{"compound": "La2ZnIrO6", "space_group": "P21/c", "method": "r2SCAN meta-GGA", "Ir a-axis RMS displacement at 298 K [Å]": 0.057, "square root of the b-axis mean-square displacement of Ir at 298 K [Å]": 0.058, "rms thermal displacement of Ir atoms parallel to c at 298 K [Å]": 0.058, "O a-axis RMS displacement at 298 K [Å]": 0.086, "square root of the b-axis mean-square displacement of O at 298 K [Å]": 0.091, "rms thermal displacement of O atoms parallel to c at 298 K [Å]": 0.087}
{"compound": "chromium jarosite (KCr3(SO4)2(OH)6)", "method": "r²SCAN+U", "rms thermal displacement of S atoms parallel to c at 298 K [Å]": 0.066, "√⟨u_⊥c²⟩ of S at 298 K [Å]": 0.077, "rms thermal displacement of O atoms parallel to c at 298 K [Å]": 0.094, "√⟨u_⊥c²⟩ of O at 298 K [Å]": 0.095}
{"compound": "TmPd2Si2", "space_group": "I4/mmm", "method": "r2SCAN meta-GGA", "rms thermal displacement of Tm atoms parallel to c at 298 K [Å]": 0.081, "√⟨u_⊥c²⟩ of Tm at 298 K [Å]": 0.081, "rms thermal displacement of Pd atoms parallel to c at 298 K [Å]": 0.085, "√⟨u_⊥c²⟩ of Pd at 298 K [Å]": 0.075, "rms thermal displacement of Si atoms parallel to c at 298 K [Å]": 0.073, "√⟨u_⊥c²⟩ of Si at 298 K [Å]": 0.078}
{"compound": "C12H24INaO6", "space_group": "R-3", "method": "r²SCAN+rVV10", "rms thermal displacement of O atoms parallel to c at 298 K [Å]": 0.166, "√⟨u_⊥c²⟩ of O at 298 K [Å]": 0.165, "rms thermal displacement of I atoms parallel to c at 298 K [Å]": 0.167, "√⟨u_⊥c²⟩ of I at 298 K [Å]": 0.254}
{"compound": "ZnS2O6F2", "space_group": "P-3", "method": "r²SCAN+rVV10", "rms thermal displacement of F atoms parallel to c at 298 K [Å]": 0.126, "√⟨u_⊥c²⟩ of F at 298 K [Å]": 0.167}
{"compound": "Rb2TeSe2", "space_group": "Cmc21", "method": "r²SCAN+rVV10", "Se a-axis RMS displacement at 298 K [Å]": 0.133, "square root of the b-axis mean-square displacement of Se at 298 K [Å]": 0.157, "rms thermal displacement of Se atoms parallel to c at 298 K [Å]": 0.146}
{"compound": "CaNbF7", "space_group": "P21/m", "method": "r2SCAN meta-GGA", "F a-axis RMS displacement at 298 K [Å]": 0.120, "square root of the b-axis mean-square displacement of F at 298 K [Å]": 0.133, "rms thermal displacement of F atoms parallel to c at 298 K [Å]": 0.121}
{"compound": "BaMg5As4", "space_group": "P-3m1", "method": "r2SCAN meta-GGA", "rms thermal displacement of Ba atoms parallel to c at 298 K [Å]": 0.099, "√⟨u_⊥c²⟩ of Ba at 298 K [Å]": 0.096, "rms thermal displacement of Mg atoms parallel to c at 298 K [Å]": 0.112, "√⟨u_⊥c²⟩ of Mg at 298 K [Å]": 0.117, "rms thermal displacement of As atoms parallel to c at 298 K [Å]": 0.092, "√⟨u_⊥c²⟩ of As at 298 K [Å]": 0.093}
{"compound": "monoclinic LiErO2", "method": "r2SCAN meta-GGA", "O a-axis RMS displacement at 298 K [Å]": 0.081, "square root of the b-axis mean-square displacement of O at 298 K [Å]": 0.078, "rms thermal displacement of O atoms parallel to c at 298 K [Å]": 0.087}
{"compound": "phosphorus nitride imide", "space_group": "P2/c", "method": "r2SCAN meta-GGA", "P a-axis RMS displacement at 298 K [Å]": 0.063, "square root of the b-axis mean-square displacement of P at 298 K [Å]": 0.060, "rms thermal displacement of P atoms parallel to c at 298 K [Å]": 0.061, "N a-axis RMS displacement at 298 K [Å]": 0.078, "square root of the b-axis mean-square displacement of N at 298 K [Å]": 0.080, "rms thermal displacement of N atoms parallel to c at 298 K [Å]": 0.085}
{"compound": "Nb3B2", "space_group": "P4/mbm", "method": "r2SCAN meta-GGA", "rms thermal displacement of Nb atoms parallel to c at 298 K [Å]": 0.046, "√⟨u_⊥c²⟩ of Nb at 298 K [Å]": 0.046, "rms thermal displacement of B atoms parallel to c at 298 K [Å]": 0.065, "√⟨u_⊥c²⟩ of B at 298 K [Å]": 0.064}
{"compound": "ZnScMo3O8", "space_group": "Cc", "method": "r²SCAN+U", "Mo a-axis RMS displacement at 298 K [Å]": 0.066, "square root of the b-axis mean-square displacement of Mo at 298 K [Å]": 0.065, "rms thermal displacement of Mo atoms parallel to c at 298 K [Å]": 0.069, "O a-axis RMS displacement at 298 K [Å]": 0.077, "square root of the b-axis mean-square displacement of O at 298 K [Å]": 0.078, "rms thermal displacement of O atoms parallel to c at 298 K [Å]": 0.084}